Computed values

| formula | space group | theory | result |
|---|---|---|---|
| In2GaAsP2 | I-4m2 | PET-MAD-S 1.6 (machine-learned potential) | lowest q = 0 optical phonon frequency ν_opt (minus sign if imaginary) 57.12 cm^-1 |
| trigonal Mg3Zn3Se4Te2 | P3m1, no. 156 | PET-OMat-S (machine-learned potential) | volume per atom 27.4 A^3/atom |
| orthorhombic V3In | Cmmm, no. 65 | HSE12s | density of states N(E) averaged over approximately EF ± 0.2 eV 0.764 states/eV per atom; Fermi-surface average of vF 3.214 10⁵ m/s |
| BaGaAs | P3m1 | GGA-PBEsol | volume per atom 27.5 A^3/atom |